Computed values

C7H6N4NiS2 (P2_1/c, no. 14) was studied in r2SCAN+rVV10, where its M_tot (monolayer) equals 0.00 μB per formula unit, its layer thickness between outermost atomic planes equals 6.61 Å, its center-to-center distance between adjacent layers in the bulk equals 6.66 Å and its distance of closest approach between atoms of different layers equals 2.75 Å. PdVSe4 (Cm) was studied in r2SCAN+rVV10, where its M_tot (monolayer) equals 1 μB per formula unit, its layer thickness between outermost atomic planes equals 3.31 Å, its center-to-center distance between adjacent layers in the bulk equals 6.04 Å and its distance of closest approach between atoms of different layers equals 3.52 Å. C20H12CuN2O4 (C2/c) was studied in r2SCAN+rVV10, where its M_tot (monolayer) equals 1 μB per formula unit, its layer thickness between outermost atomic planes equals 10.21 Å, its center-to-center distance between adjacent layers in the bulk equals 5.69 Å and its distance of closest approach between atoms of different layers equals 2.11 Å. Within r2SCAN+rVV10, Ba6 Pd1 Pt2 (P-31m, no. 162) is found to have a M_tot (monolayer) of 0.86 μB per formula unit, a layer thickness between outermost atomic planes of 3.30 Å, a lattice strain on going from bulk to free-standing monolayer of 0.6 %, a center-to-center distance between adjacent layers in the bulk of 7.51 Å and a distance of closest approach between atoms of different layers of 4.85 Å.